GeNaO4Sc (space group No. 82)
functional: SCAN+rVV10
remark: doubtful
orientationally averaged effective hole mass (harmonic average): 4.227 m0

F6FeIn (space group No. 2)
functional: DFT-PBEsol
incompressibility: 17 GPa